Calculated properties

Task: estimate the r2SCAN + transition-state theory with a kT/h prefactor result for a regular O atom near the interface of amorphous HfO2 on amorphous In3GaZn2O8 (2.5 Å into the amorphous In3GaZn2O8 from interface 1, total charge +1, reaction: O-H → H on another O, sought towards the channel's middle) (remark: one path at one site in one model; not checked against measurements).
Answer: log10 of the ZPE-corrected forward rate constant in s⁻¹ at 125 °C 10.9, log10 of the ZPE-corrected forward rate constant in s⁻¹ at 400 °C 12.0, log10 of the reverse-reaction rate per second with zero-point vibrational energy correction, 125 °C 3.5 and log10 of the reverse-reaction rate per second with zero-point vibrational energy correction, 400 °C 7.5

Q: What does HSE06 + transition-state theory with a kT/h prefactor give for a Si dangling bond (three C back bonds) near the interface of SiO2 with the polar faces of 4H-SiC (0.8 Å into the 4H-SiC from interface 1, the Si face, (0001), of 4H-SiC against SiO2, total charge 0, reaction: Si-H → bare Si + H in a nearby bond) (remark: one path at one site in one model; the bonds that change differ from those named; an end point may not be fully relaxed; the reactants have a lower arrangement; a lower spin state wasn't relaxed; this method missed its lab check)?
A: The log10 of the ZPE-corrected forward rate constant in s⁻¹ at 125 °C is -37.7 and the log10 of the ZPE-corrected forward rate constant in s⁻¹ at 400 °C is -16.8.

Q: What does RPBE + transition-state theory with a kT/h prefactor give for the •Si≡Si3 defect near the HfSiO4/Si(001) interface (0.5 Å into the Si from interface 2, the lower (001) face of Si against HfSiO4, total charge 0, reaction: Si• + H2 → Si-H + H) (remark: one path at one site in one model; the released atom ends up bonded, not free; an end point may not be fully relaxed; more than one step, with one saddle converged; the same calculation in HSE06 missed its lab check)?
A: The log10 of the ZPE-corrected forward rate constant in s⁻¹ at 125 °C is 0.7 and the log10 of the ZPE-corrected forward rate constant in s⁻¹ at 400 °C is 5.9.

Task: estimate the r2SCAN+rVV10 + transition-state theory with a kT/h prefactor result for a threefold-coordinated Si atom with one dangling bond and three N neighbours, near the interface between Si3N4 and the polar faces of GaN (5.1 Å into the amorphous Si3N4 from interface 2, the N face, (000-1), of GaN against Si3N4, total charge 0, reaction: Si-H + H′2 → Si-H′ + HH′) (remark: one path at one site in one model; a route with other bond changes is lower; not checked against measurements).
Answer: log10 of the ZPE-corrected forward rate constant in s⁻¹ at 125 °C -19.4, log10 of the ZPE-corrected forward rate constant in s⁻¹ at 400 °C -6.0, log10 of the reverse-reaction rate per second with zero-point vibrational energy correction, 125 °C -19.4 and log10 of the reverse-reaction rate per second with zero-point vibrational energy correction, 400 °C -6.0

Task: estimate the r2SCAN + transition-state theory with a kT/h prefactor result for vacant O site near the boundary between non-crystalline Al2O3 and non-crystalline InGaZnO4 (1.4 Å into the amorphous Al2O3 from interface 2, total charge 0, reaction: the O vacancy + H2 → 2 H on its cations) (remark: one path at one site in one model; not checked against measurements).
Answer: log10 of the ZPE-corrected forward rate constant in s⁻¹ at 125 °C -2.5, log10 of the ZPE-corrected forward rate constant in s⁻¹ at 400 °C 4.0, log10 of the reverse-reaction rate per second with zero-point vibrational energy correction, 125 °C -11.1 and log10 of the reverse-reaction rate per second with zero-point vibrational energy correction, 400 °C -1.1

Q: What does r2SCAN + transition-state theory with a kT/h prefactor give for a Si dangling bond (backed by three Si, a centre of the Pb family) near the interface of SiO2/Si0.75Ge0.25(110) strained to Si (0.7 Å into the Si0.75Ge0.25 from interface 2, total charge +1, reaction: Si-H + H in a bond of the channel → bare Si + H2) (remark: one path at one site in one model; the H2 is bound to the site; the same calculation in HSE06 missed its lab check)?
A: The log10 of the ZPE-corrected forward rate constant in s⁻¹ at 125 °C is 3.0, the log10 of the ZPE-corrected forward rate constant in s⁻¹ at 400 °C is 7.3, the log10 of the reverse-reaction rate per second with zero-point vibrational energy correction, 125 °C is 5.6 and the log10 of the reverse-reaction rate per second with zero-point vibrational energy correction, 400 °C is 8.8.

Q: What does LC-ωPBE + transition-state theory with a kT/h prefactor give for a near-interface N dangling bond back-bonded to three Ga for SiO2 on polar GaN faces (0.8 Å into the GaN from interface 2, the N face, (000-1), of GaN against SiO2, total charge 0, reaction: N• + H2 → N-H + H) (remark: one path at one site in one model; a higher saddle may be missing; not checked against measurements)?
A: The log10 of the ZPE-corrected forward rate constant in s⁻¹ at 125 °C is 3.7, the log10 of the ZPE-corrected forward rate constant in s⁻¹ at 400 °C is 7.7, the log10 of the reverse-reaction rate per second with zero-point vibrational energy correction, 125 °C is -3.1 and the log10 of the reverse-reaction rate per second with zero-point vibrational energy correction, 400 °C is 3.7.

Q: What does LC-ωPBE + transition-state theory with a kT/h prefactor give for the •Si≡Si3 defect near the HfO2/Si(001) interface (0.7 Å into the Si from interface 2, the lower (001) face of Si against HfO2, total charge 0, reaction: Si• + H2 → Si-H + H) (remark: one path at one site in one model; the bonds that change differ from those named; the released atom ends up bonded, not free; the same calculation in HSE06 missed its lab check)?
A: The log10 of the ZPE-corrected forward rate constant in s⁻¹ at 125 °C is 3.6, the log10 of the ZPE-corrected forward rate constant in s⁻¹ at 400 °C is 7.6, the log10 of the reverse-reaction rate per second with zero-point vibrational energy correction, 125 °C is 3.9 and the log10 of the reverse-reaction rate per second with zero-point vibrational energy correction, 400 °C is 7.8.